Within binary-encounter-Bethe (BEB) theory on Hartree-Fock orbitals with an ωB97M-V threshold, gaseous c-C4H8 (name: cyclobutane) is found to have a peak total electron-impact ionization cross section of 10.5 Å².
Al on Si's site next to interstitial O in diamond cubic Si [Fd-3m] (charge +1, C2v symmetry, local vibrational mode: the 2nd highest of 3, an asymmetric Si-Al-Si stretch) was studied in r2SCAN, where its harmonic wavenumber equals 547 cm-1 and its harmonic wavenumber (64-site cell, one k-point) equals 549 cm-1.
the reaction Ta(N(CH3)2)3(NH2)* + H* → Ta(N(CH3)2)2(NH2)* + HN(CH3)2* on N-terminated ε-TaN(10-11) was studied in rev-vdW-DF2 (remark: this method missed its lab check), where its activation barrier from the separately adsorbed reactants equals 2.10 eV.
Within r2SCAN, a Ga atom (bonded to 4 O; 3.99 Å from the defect) at an O vacancy holding one H (charge +1; as H on metal; the missing O was bonded to 1 In, 1 Ga and 1 Zn; nearest metals Ga at 1.8 Å, Zn at 2.1 Å, In at 2.4 Å, Zn at 3.0 Å and Ga at 3.5 Å) in amorphous-phase InGaZnO4 (remark: such values missed their lab check; a learned potential made the glass; includes a lasting rearrangement of the glass; the sign means little, as η is near 1) is found to have a quadrupole coupling C_Q of ⁷¹Ga of -6.0 MHz and a field-gradient asymmetry η of 0.91.